Computed values

We ran r2SCAN on perfect-lattice fcc Cu (pure uniaxial strain normal to (553) at 0 K, in the smallest cell, which cannot slip) and found that its mean in-plane stress at the peak normal stress, tension positive is 11.3 GPa.